Simulation summary

Q: What does r2SCAN molecular dynamics give for the recoil ejection of O from the surface of surface obtained by adding 16.8 O atoms per nm² to the bare (100) face of TiN (kick along the outward normal to the O atom, which has 2 O-Ti bonds to the surface and lies 3.24 Å below the highest atom, 0.71 nm² cell at 0 K, one trajectory after a recoil of 10.56 eV)?
A: The magnetization integrated over the atomic spheres of the O at 59.4 fs is 1.24 Bohr magnetons, the magnetization integrated over the atomic spheres of the O at 74.39 fs is 1.26 Bohr magnetons and the magnetization integrated over the atomic spheres of the O at 89.49 fs is 1.32 Bohr magnetons.